Calculated properties

tetragonal Zr4TiNi (P4/mcc); r2SCAN; magnetization 0.10 T; spin polarization P at the Fermi energy 22 %